Computed values

ωB97M-V/SMD//B3LYP-D4 with no outer waters predicts that [Cu(C6H5O7)(OH)(H2O)]2− in water (distorted square pyramidal, doublet, ligand bound by 1 alcohol OH and 2 carboxyl O, protonated at coordinated alcohol O; ligand, in any protonation state: citrate) has an energy of the highest occupied molecular orbital of -9.422 eV, a lowest unoccupied molecular orbital (LUMO) energy (state may be diffuse) of 0.152 eV, a continuum-model energy of solvation of -802.2 kJ/mol and a dipole moment μ about the centre of mass of 9.37 D.
r²SCAN+rVV10 with PBEsol's Born charges and ε∞ gives TiO2 (anatase, 8 f.u. cell, 3 Hf in place of Ti) (one quasirandom arrangement, sp. gr. P2, ideal anatase axes labeled so that a ≤ b, monodomain at T = 0 K, cell parameters fixed at zero-stress values) (remark: this method missed its lab check) a large-signal permittivity along b over ±1 MV/cm of 69.0, an electric-field-induced polarisation at 1 MV/cm along the stiffer of +b and −b of 5.25 μC/cm², an ESD at 1 MV/cm along b (stiffer bias polarity) of 2.11 J/cm³, a field-induced polarization at 1 MV/cm along b in the softer sense of 6.79 μC/cm² and an energy storage density at 1 MV/cm along b, in the softer direction of 2.56 J/cm³.
ωB97M-V//ωB97X-D3(BJ) gives the gas-phase dissociative ionization e⁻ + BHCl → BH⁺ + Cl + 2 e⁻ (remark: not checked against measurements) a thermochemical onset at 0 K of 14.14 eV.
RPBE-D3//r²SCAN+rVV10 predicts that NH3 adsorbed on hydroxylated α-Al2O3(0001), with 5.1 terminal OH and 5.1 bridging OH per nm² (associative (non-dissociative) adsorption at 0.73 nm⁻²) (remark: not checked against measurements; at best metastable, as a reacted form is lower in r2SCAN+rVV10; a bond of the surface opens) has an adsorption energy, defined as E(adsorbate/surface) − E(surface) − E(free adsorbate) of -1.03 eV.
BEEF-vdW on rescaled rev-vdW-DF2 geometries gives In in place of one Ir atom 0.7 Å below the stepped Ir(211) surface (In relaxes off the site) (remark: the same calculation in rev-vdW-DF2 missed its lab check on pure metals) a substitutional impurity formation energy (μ_In set by gaseous InH3 minus 3/2 H2, μ_Ir by bulk solid Ir) of -3.29 eV and a seg. energy (ref. like site at depth 4.6 Å, negative favors this site) of -2.08 eV.
optB88-vdW//rev-vdW-DF2 gives the reaction MoH* + H* → Mo* + H2* on Si-terminated hexagonal MoSi2(10-11) (remark: the same calculation in rev-vdW-DF2 missed its lab check; probably too high; only an estimate, as no saddle converged) an E_act vs. separately adsorbed reactants of 0.75 eV.
TASK gives V_C near the interface of 4H-SiC with SiO2 on both polar c-plane faces (SiO2 on C-face 4H-SiC(000-1), interface 2, 5.8 Å deep in the 4H-SiC, site with 4 Si neighbours) (remark: one site in one model; shallow levels aren't counted) a most stable defect charge state at the valence-band edge of 4H-SiC of 2 e and a stable charge q for a Fermi energy at the 4H-SiC conduction-band edge of -2 e.
ωB97M-V/SMD//B3LYP-D4 gives the aqueous cleavage of the Si-O bond of Si(CH3)3-OSiH3 (a cluster model of a low-k organosilicate) by HO2⁻ (keeping its O-O bond) (extra explicit waters: 3, etchant: 1 M, mechanism: associative) (remark: this method missed its lab check) a Gibbs free energy of the reactant complex relative to the separated reactants at 25 °C of 21.8 kJ/mol, an activation free energy from the separated reactants to the first transition state (Si–O bond formation) at 25 °C of 53.6 kJ/mol, a free energy ΔG of the reaction intermediate referenced to infinitely separated reactants (adduct, 25 °C) of 48.1 kJ/mol, a ΔG‡(TS2) with respect to the separated reactants for Si–O bond scission at 25 °C of 59.2 kJ/mol and a Gibbs free energy of the product complex relative to the separated reactants at 25 °C of 14.3 kJ/mol.
r²SCAN predicts that the jump of one host Al atom into a neighboring Al vacancy in TiAl2 (#65) (2.71 Å hop between equivalent Al 4j sites, jump vector (0.5, -0.15, 0) in fractional coordinates, a < b) (remark: not checked against measurements) has an activation barrier for the jump of 0.73 eV.
PBEsol on r²SCAN geometries predicts that the Ag vacancy at the top of the slip by 1/6[11-2] on (111) in metallic silver (#225) (remark: not checked against measurements) has a ΔE_seg (site adjacent to the fault plane, nearest position, negative = segregation favored) of -0.024 eV.
B2GP-PLYP-D3(BJ)//ωB97X-D3(BJ) predicts that the gas-phase dissociation OsOF → OsF + O (remark: not checked against measurements; includes a large, rough spin-orbit shift) has a ΔE_diss(0 K) of 6.21 eV.
r²SCAN gives a free-standing 1.86 nm thick (100) film of nickel monoaluminide (#221) (thickness 13 atomic layers, two Al-terminated surfaces, T = 300 K, I ∥ [010]) (remark: not checked against measurements) a width-normalized ballistic conductance at ΔEF = -0.2 eV of 23.8 G₀/nm, a width-normalized ballistic conductance at ΔEF = -0.1 eV of 23.0 G₀/nm, a width-normalized ballistic conductance at ΔEF = +0.1 eV of 24.0 G₀/nm and a width-normalized ballistic conductance at ΔEF = +0.2 eV of 23.9 G₀/nm.